DFT results

When orthorhombic Cs₂PdTe₂ [Pbam] is calculated with HISS, the volume is 38 Å3/atom.
We ran r2SCAN on rhombohedral BaLaPSe [R3m] and found that its volume is 32 Å3/atom.
When CaMgAgInSe4 [I-4] is calculated with optB88-vdW, the volume is 30 Å3/atom.
When tetragonal Pd₂Ag₂Al [I4/mmm] is calculated with PET-OMAD-S (machine-learned potential), the volume is 15 Å3/atom.